Computed values

Compound, Space group, System, Functional, Remark, Result
Li2TaSbO6, R-3, "(11-20) surface, 5.2 Å slab", DFT-PBE, -, surface energy per unit area 0.9 J m⁻²
Mo2SSe3, P3m1, "Se_Mo^{0} defect (next to 6 Se), supercell of 24 atoms", DFT-HSE06, -, theoretical largest spacing between adjacent energy levels near the Fermi level 0.487 eV; theoretical highest occupied to lowest unoccupied eigenvalue gap 0.286 eV
delafossite PdCoO2, -, "(11-20) surface, 8.4 Å slab", DFT-r2SCAN, doubtful: it includes the strain energy of another functional's geometry, surface energy per unit area 1.9 J m⁻²
monoclinic ZrO2, P21/c, "neutral Zr vacancy, 24-atom cell, Zr-rich", PET-OMat-S (machine-learned potential), -, ΔEf 16.0 eV
Ga2AlSb3, P3m1, "Si_Al defect, 1 in every 4 substituted", DFT-PBE, doubtful, ΔE_sub 1.2 eV
Ge2SnSiO8, Immm, -, rigid-ion Morse (force field), -, "isotropic shear modulus μ (Hill approximation) 140.1 GPa; VRH Young's modulus 355.9 GPa; highest phonon frequency at q = 0 for the cell used in the calculation 1001 1/cm; energy of mixing ΔE_mix (reference states: GeSiO4 and GeSnO4, both in space group Cmmm) 37.56 meV atom⁻¹; Poisson's ratio (Voigt–Reuss–Hill average) 0.271; longitudinal wave speed cL in a polycrystal 8.668 km/s"
IrMn, P4/mmm, "(110) surface, 9.2 Å film", DFT-PBEsol, doubtful: it includes the strain energy of another functional's geometry, surface energy per unit area 3.0 J m⁻²
SnSSe, P3m1, "free-standing 2D crystal, 1 monolayer", DFT (LDA), doubtful, valence band maximum below the vacuum level 6.1 eV
PbO-type FeTe, -, "free-standing 2D crystal, 4-layer stack", rev-vdW-DF2, -, theoretical energy band gap 0.0 eV
SnGeSi14, Cm, -, DFT-r2SCAN, -, theoretical largest spacing between adjacent energy levels near the Fermi level 0.308 eV; theoretical highest occupied to lowest unoccupied eigenvalue gap 0.308 eV
Be3ZnSTeSe2, Cm, -, MACE-MPA-0+D3(BJ) (machine-learned potential), -, bulk elastic modulus 81 GPa
Ga6PNAs3Sb, P1, -, DFT-PBE, -, unit-cell parameter a 3.958 Å; cell parameter along the b axis 7.936 Å; unit-cell parameter c 8.786 Å